TaV<sub>2</sub>Pd<sub>9</sub> (P-3m1) was studied in DFT-r2SCAN (remark: doubtful), where its E<sub>mix</sub> (ref. VPd<sub>3</sub> and TaPd<sub>3</sub>, both Pm-3m) equals -79.87 meV per atom.